First-principles data

According to PBEsol on HSE06 geometries, a Si dangling bond (backed by three Si, a centre of the Pb family) (charge -1; 0.6 Å into the Si from the interface; nearest its centre are Si at 0.0 Å, Si at 2.4 Å and Si at 2.4 Å) in a stack of atomistic model 2 of SiO<sub>2</sub> on the (111) surface of silicon (remark: atoms' shifts narrowly missed their lab check; one small model of the interface) has an initial-state O 1s binding-energy shift caused by the defect (one atom 3.9 Å from the defect's centre, the lower in value of 2 sorts there) of -0.42 eV, an initial-state O 1s binding-energy shift caused by the defect (one atom 3.9 Å from the defect's centre, the higher in value of 2 sorts there) of -0.34 eV, an initial-state Si 2p binding-energy shift caused by the defect (one atom 3.9 Å from the defect's centre) of -0.38 eV and an initial-state O 1s binding-energy shift caused by the defect (mean over 2 atoms 4.0 Å from the defect's centre) of -0.33 eV.

According to DD-PBE0 on HSE06 geometries, a Bi-for-Si substitution in sinoite (disilicon dinitride oxide) (charge 0, spin 1/2, about C1 symmetry, nucleus: O with 1 Si at 1.63 Å and 1 Bi at 2.10 Å, with the most spin) has an isotropic ¹⁷O hyperfine coupling a of -94.3 MHz, an axial ¹⁷O hyperfine coupling b (A∥ = a + 2b) of -53.8 MHz and a net spin on the atom (in its Voronoi cell) of 0.298 electrons.